First-principles data

rhombohedral barium titanate (ε_[0001] = -1.5%, uniaxial) was studied in GW (G₀W₀@PBE), where its computed smallest valence-to-conduction band gap at the same k-point equals 4.551 eV. Experiment gives unstrained BaTiO3 (P4mm) a smallest direct gap of 3.05 eV (298 K, optical absorption).
As₂MnNb in #164 was studied in DFT (r2SCAN), where its density of states within about 0.2 eV of the Fermi energy equals 0.734 states/eV per atom, its mean Fermi velocity ⟨vF⟩ equals 3.345 10⁵ m/s, its spin polarization ratio near the Fermi energy equals -32.67 % and its largest atomic spin magnetic moment equals 3.090 μ_B.
Ba3NbTi2O9 in P4/mmm was studied in DFT-PBE, where its volume equals 13.4 Å³ per atom.
Within PET-OMat-S (machine-learned potential), CuPt-ordered As₂GaIn in #160 (biaxially strained by +2.4% in the (0001) plane) is found to have a minimum optical phonon frequency ω_min at the Γ point (imaginary modes negative) of 45.24 cm^-1.
Within DFT-PBEsol, GaInN₂ in #156 (ε_[0001] = -1.2%, uniaxial) is found to have a strain-induced change in total energy of 1.600 meV per atom and a σ (uniaxial, tension positive) of -3.100 GPa.
Within DFT-PBE, MoS₅Zr in #6 (remark: doubtful: the cell's symmetry or starting geometry may have kept it from a lower structure) is found to have a volume of 24.4 Å³ per atom.
Ni4GeSi3 in Pm (+0.5% uniaxial strain along [100]) was studied in DFT (LDA), where its density of states within about 0.2 eV of the Fermi energy equals 0.265 states/eV per atom, its strain-induced change in total energy equals 0.131 meV per atom and its σ (uniaxial, tension positive) equals 0.960 GPa.
Within DFT-PBEsol, PtSi₂Ti in #31 is found to have a ρ_calc of 8.212 g/cm^3, an average nearest-neighbor distance of 2.511 Å, a cell parameter a of 3.545 Å, a cell length b of 5.467 Å, a c-axis length of 6.242 Å and an avg. NN distance at the Ti site (10 neighbors) of 2.694 Å.
A two-dimensional crystal of Sc₂Se₂Te was studied in DFT-PBE, where its valence band maximum below the vacuum level equals 5.63 eV.
Within DFT-PBEsol, Hg₂SSe in #156 (ε_[0001] = -1%, uniaxial) (remark: without LO-TO splitting) is found to have an ω_max(Γ) of 245 cm^-1.
NdFe5Ga7 in Imm2 was studied in DFT-PBE, where its volume equals 14.9 Å³ per atom.
hcp indium in #194 (initially HCP) was studied in DFT-PBEsol, where its ρ_calc equals 7.425 g/cm^3, its average nearest-neighbor distance equals 3.308 Å, its cell parameter a equals 3.308 Å, its c-axis length equals 5.420 Å and its shortest interatomic distance involving In equals 3.308 Å. Experimentally, In (face-centred tetragonal, I4/mmm) has a density of 7.31 g/cm³ (293 K).